Sc6Ga2N [Fm-3m, no. 225], (111)-oriented surface, 10.0 Å thin film by SOGGA → density of states within about 0.2 eV of the Fermi level 1.137 states/eV per atom